* ordered Mg₀.₃₇₅Cd₀.₃₇₅Zn₀.₂₅S (space group P4̄), V_Zn× (site 1 of 2), supercell of 32 atoms: WC net spin moment of the cell 1.96 μB, largest spin moment on one atom 0.422 μB
* La₂MoO₆ (space group P2₁/c), vanadium at the molybdenum position, substituted fraction x = 1/4: WC net spin moment of the cell 0.999 μB, largest spin moment on one atom 0.261 μB
* Li₂PbF₆ (space group R3), Ni_Li (site 1 of 2), substituted fraction x = 1/8: PBEsol+U (remark: doubtful: the moment doesn't fit the electron count, so bands are partly filled on this k-mesh) net spin moment of the cell 2.21 μB, largest spin moment on one atom 1.832 μB
* YZnPS, P_S× in a sheet, supercell of 32 atoms: GGA-PBEsol (remark: doubtful: the moment doesn't fit the electron count, so bands are partly filled on this k-mesh) net spin moment of the cell 0.591 μB, largest spin moment on one atom 0.230 μB
* NaLuPd₆O₈ (space group Pm3̄), Na_Pd×, supercell of 32 atoms: mBEEF (remark: doubtful) net spin moment of the cell 0.012 μB, largest spin moment on one atom 0.004 μB
* ordered Mg₀.₁₂₅Zn₀.₈₇₅S₀.₈₇₅Se₀.₁₂₅ (space group P3m1), V_Zn× (site 2 of 7), supercell of 48 atoms: MS0 (remark: doubtful: the moment doesn't fit the electron count, so bands are partly filled on this k-mesh) net spin moment of the cell 0.988 μB, largest spin moment on one atom 0.210 μB
* CaGaAlS₄ (space group C2/c), Zn_Ga, substituted fraction x = 1/6: GGA-PBEsol (remark: doubtful: the moment doesn't fit the electron count, so bands are partly filled on this k-mesh) net spin moment of the cell 0.508 μB, largest spin moment on one atom 0.072 μB
* kyanite (Al2SiO5) (space group P-1), Cu substituting for Si (site 2 of 2), 1 in 8: MS-PBEl net spin moment of the cell 3 μB, largest spin moment on one atom 1.079 μB
* RbZn₄P₃ (space group R3̄m), C_P (4-fold site), substituted fraction x = 1/12: TASK (remark: doubtful) net spin moment of the cell 0.487 μB, largest spin moment on one atom 0.041 μB
* NaAlP₂S₆ (space group Fdd2), Br_S (site 2 of 3), substituted fraction x = 1/24: r2SCAN+D4 net spin moment of the cell 1 μB, largest spin moment on one atom 0.227 μB
* Gd2Ti2O7 (space group Fd-3m), La substituting for Gd, 1 in 8: r²SCAN net spin moment of the cell 49 μB, largest spin moment on one atom 6.897 μB
* PdSO₄ (space group C2/c), H_O (site 2 of 2), substituted fraction x = 1/32: WC net spin moment of the cell 1 μB, largest spin moment on one atom 0.510 μB